Calculated properties

Within LDA, a single NbOBr2 sheet adopting the NbOI2 crystal structure (polar initial guess, then relaxed) (remark: not checked against measurements; it has no polar well) is found to have an E_VBM − E_vac (top side) of -5.858 eV and a conduction band minimum relative to the top vacuum level of -5.179 eV.